Computed values

MS1 run on Ta4MoW5 [P4/mmm] finished: density of states within about 0.2 eV of the Fermi energy = 0.495 states/eV per atom
PET-MAD-S 1.6 (machine-learned potential) run on V2Cu [P21/m] finished: lowest zone-center optical phonon frequency (negative if imaginary) = 84.10 cm^-1
PET-MAD-S 1.6 (machine-learned potential) run on SrAg2PbS4 [I-42m] (remark: without LO-TO splitting) finished: highest phonon wavenumber at q = 0 (without LO–TO splitting) = 316 cm^-1
r²SCAN run on GeHf3O8 [P2/m] (remark: doubtful: two programs disagree under PBEsol) finished: direction-averaged CLTE at room temperature = 3.221 ppm/°C, macroscopic Grüneisen parameter at room temperature = 0.848
GGA-PBEsol run on Na2CdSiSe4 [I-4] finished: calculated band gap = 1.93 eV
DFT-LDA run on LuCoPO [P4/nmm], -0.75% biaxial strain in the (001) plane finished: density of states within about 0.2 eV of the Fermi energy = 0.387 states/eV per atom, spin polarization near the Fermi level = 9.43 %, maximum spin magnetic moment on a single atom = 0.383 μ_B
MS2 run on Ru2GeSi [Fm-3m] finished: cell volume per atom = 13.0 Å3/atom
GGA-PBEsol run on Hg4CdSe2Te3 [Imm2], -0.5% biaxial strain in the (010) plane (remark: without LO-TO splitting) finished: highest phonon wavenumber at q = 0 (without LO–TO splitting) = 174 cm^-1
optPBE-vdW run on Pt3Al [Fm-3m], on the lattice of Cu3Al (remark: without LO-TO splitting) finished: highest phonon wavenumber at q = 0 (without LO–TO splitting) = 326 cm^-1
HSE06+D3 run on Ga4Se3Te3 [Cm] finished: calculated band gap = 1.00 eV
mBEEF run on ZrRhAs [F-43m] finished: direction-averaged hole mass mh (harmonic mean) = 0.345 m_e
HSE12s run on NiAu3 [P4/mmm] finished: calculated band gap = 0.00 eV
GGA-PBEsol run on SiTe2 [I-42d] (remark: without LO-TO splitting) finished: highest phonon wavenumber at q = 0 (without LO–TO splitting) = 374 cm^-1
TASK run on Al2NP [P-4m2] (remark: doubtful: the average over energy may be far from the value at the Fermi level itself, and can even change the other way) finished: density of states within about 0.2 eV of the Fermi energy = 0.052 states/eV per atom
r²SCAN run on Sr4ZnAl [P4/mmm] finished: mass per unit volume = 3.219 g cm⁻³, mean NN distance = 3.388 angstrom, cell parameter a = 3.979 angstrom, lattice parameter c = 14.43 angstrom, mean first-shell distance ⟨R⟩ for the Sr site = 3.794 angstrom
r²SCAN run on rock-salt MgSe [Fm-3m], +3.6% uniaxial strain along [001] (remark: without LO-TO splitting) finished: highest phonon wavenumber at q = 0 (without LO–TO splitting) = 200 cm^-1
HSE run on MoS2 [P-6m2] finished: calculated lowest direct bandgap = 2.164 eV
LDA+U+SOC run on CaMgAgEu [F-43m] (remark: not the ground state) finished: density of states within about 0.2 eV of the Fermi energy = 0.802 states/eV per atom, maximum spin magnetic moment on a single atom = 6.736 μ_B, largest single-atom μ_orb (magnitude) = 0.027 μ_B
r²SCAN+SOC run on NiTeSe [Pmn21] finished: density of states within about 0.2 eV of the Fermi energy = 0.561 states/eV per atom
PBEsol0 run on KMgPCl6 [P312], biaxial ε∥ = +1.2%, (10-10) plane finished: calculated band gap = 4.78 eV
HSE run on Hf3ZrTi2Au3Cu3 [Cmm2], +2.4% uniaxial strain along [001] finished: calculated band gap = 0.00 eV
HSE run on La2NiGa [P4/mmm] finished: density of states within about 0.2 eV of the Fermi energy = 0.524 states/eV per atom, Fermi-surface average of vF = 4.502 10⁵ m/s, GH = 17.65 GPa, isotropic Young's modulus in the Voigt–Reuss–Hill (VRH) scheme = 48.13 GPa, elastic stiffness coefficient c11 = 93.05 GPa, elastic stiffness coefficient c12 = 36.82 GPa
r²SCAN run on LiHg2TlSe2S2 [C2] finished: calculated lowest direct bandgap = 0.545 eV
r²SCAN run on ZrZnGa2 [P4/mmm] finished: density of states within about 0.2 eV of the Fermi energy = 0.223 states/eV per atom, Fermi-surface average of vF = 9.736 10⁵ m/s